DFT results

HSE06 gives a neutral As vacancy (8-fold site) in TaAs2 in C2/m (36-atom cell, Ta-rich) (remark: doubtful: it includes the strain energy of another functional's geometry) a ΔE_f of 2.47 eV.
PBEsol gives a film with its surfaces parallel to the (110) planes of MgCo₃Al₂ (slab thickness of about 8 Å) an a-axis lattice constant of 4.040 Å, a b-axis length of 8.738 Å, an average nearest-neighbor distance of 2.429 Å and a z_max − z_min of the atomic positions of 6.756 Å.
PET-OMAD-S (machine-learned potential) predicts that a lithium atom occupying a silver lattice site in AgCu₇ in #69 (1/4 substitution) has a substitution energy of -0.42 eV.
r²SCAN gives Zn₂TiO₄ in #227 an a-axis lattice constant of 8.433 Å. Experimentally, Zn2TiO4 (Fd-3m) has a = 8.462 Å (cubic).
PET-OMat-S (machine-learned potential) predicts that a (101̄0)-oriented Mg₃Sc₃Pd₂Au surface in #189 (12.4 Å thick) has a surface energy per unit area of 1.05 J/m^2.
MACE-MPA-0 (machine-learned potential) gives In₆AlGa₃P₄As₆ in #6 a bulk modulus K of 60 GPa.
PET-OMat-S+D3(BJ) (machine-learned potential) gives a nanosheet of SnTeS₄ in #10 (N = 4 layers) an energy of cleavage of 0.33 J/m^2.
MACE-MPA-0+D3(BJ) (machine-learned potential) gives CdGa₄Sb₄S in #160 a G_VRH of 22.35 GPa, an aggregate Young's modulus Y (VRH) of 58.87 GPa, a second-order elastic constant C11 of 90.67 GPa, a second-order elastic constant C12 of 38.67 GPa, a second-order elastic constant C13 of 30.43 GPa and a second-order elastic constant C33 of 102.8 GPa.
PBEsol predicts that a film with its surfaces parallel to the (100) planes of HfTaSi (thickness: approx. 11 Å, indexing: ordered cell) has an a-axis lattice constant of 3.781 Å, a b-axis length of 7.303 Å, an average nearest-neighbor distance of 2.681 Å and a z_max − z_min of the atomic positions of 9.568 Å.
LDA gives Co₃GaAl₂ in #123 a mean density of states in a window of roughly ±0.2 eV centred on E_F of 0.576 states/eV per atom.
PET-OMat-S (machine-learned potential) predicts that Mn₂FeSn in #63 has a bulk modulus K of 70 GPa.
r²SCAN predicts that a (100)-oriented Cs₂OsCl₅Br surface in #107 (3.6 Å thick) has a maximum local spin moment of 1.354 μB.
HSE06 predicts that TiIrCoAl in #99 has a mean density of states in a window of roughly ±0.4 eV centred on E_F of 0.365 states/eV per atom.
r²SCAN predicts that a (112̄0)-oriented NiCuF₆ surface in #148 (4.9 Å thick) has an average nearest-neighbor distance of 1.753 Å, a z_max − z_min of the slab's atomic positions of 5.522 Å and a closest atom–atom distance of 1.708 Å.
r²SCAN predicts that a (100)-oriented YRh₂B₂C surface in #139 (3.7 Å thick) has a mean density of states in a window of roughly ±0.2 eV centred on E_F of 0.353 states/eV per atom.
r²SCAN predicts that a (110)-oriented half-Heusler ScPtSn surface (11.2 Å thick) has a mean density of states in a window of roughly ±0.2 eV centred on E_F of 0.627 states/eV per atom.
r2SCAN+SOC predicts that the (10-11) surface of Li2CaAg2As2 in R-3m (3.7 Å film) has an ionization potential of 3.47 eV.
optB88-vdW predicts that a cadmium atom occupying an aluminum lattice site (next to 8 Al, 2 Nb, 1 Ta and 1 W) in TaNbWAl₉ in #42 (1/27 substitution) has a mean density of states in a window of roughly ±0.4 eV centred on E_F of 0.279 states/eV per atom.
PBE0 gives a neutral O interstitial in Ba2RuH6 in Fm-3m (36-atom cell) a calculated maximum bandgap in the neighbourhood of the Fermi energy of 3.922 eV and a calculated gap between the highest occupied and lowest unoccupied levels of 3.922 eV.
optB88-vdW gives La₂GaAl₂Ge in #187 a mean density of states in a window of roughly ±0.2 eV centred on E_F of 0.455 states/eV per atom.
PBEsol+DMFT predicts that a (110)-oriented Ru₂AuAl₃ surface in #123 (4.3 Å thick) has a largest persistent d-electron local moment in the paramagnet of 0.220 μB, a largest equal-time local magnetic moment of any d shell of 1.437 μB and a mass enhancement m*/m of 1.236.
PBEsol gives a neutral platinum antisite on the zinc site in Pt₃Pd₃Zn in #176 (28-atom supercell) a mean density of states in a window of roughly ±0.4 eV centred on E_F of 1.339 states/eV per atom.
r²SCAN gives a (001)-oriented YNiAl₃ surface in #62 (15.8 Å thick) a mean density of states in a window of roughly ±0.2 eV centred on E_F of 0.406 states/eV per atom.
r²SCAN gives Sn substituting for Ge in Heusler FeCo2Ge in Fm-3m (1 in 8) an a-axis lattice constant of 5.738 Å, an average bond length at the dopant site (8 nearest neighbors) of 2.553 Å and a relative variation of the volume per atom of 1.799 %.
r²SCAN predicts that a (100)-oriented Hf₄CN surface in #109 (11.3 Å thick) has a mean density of states in a window of roughly ±0.2 eV centred on E_F of 0.584 states/eV per atom.
optB86b-vdW+SOC gives a film with its surfaces parallel to the (111) planes of Ti₃Ga (slab thickness of about 9 Å) a work function Φ of 4.45 eV.
PET-OMAD-S (machine-learned potential) gives the (100) surface of CsSnSe3 in P-1 (17.7 Å film) a surface energy per unit area of 0.16 J/m^2.
HSE06 predicts that the (11-20) surface of Hf4C2AsS in P-6m2 (6.7 Å film) has a mean density of states in a window of roughly ±0.2 eV centred on E_F of 0.262 states/eV per atom.
optPBE-vdW predicts that a neutral thallium-site vacancy (site 1 of 2) in Tl₂BiAsTe₄ in #10 (32-atom supercell) has a calculated maximum bandgap in the neighbourhood of the Fermi energy of 0.369 eV and a calculated gap between the highest occupied and lowest unoccupied levels of 0.000 eV.
vdW-DF-cx gives Mg4As7P in P1 a reciprocal of the direction-averaged inverse hole effective mass of 0.844 m_e.
PBEsol gives Ni3Cu2Al in C2/m a mean density of states in a window of roughly ±0.4 eV centred on E_F of 0.494 states/eV per atom.
PBEsol gives Na3Cu3P2Se7S in P1 an average electron effective mass of 0.21 m_e.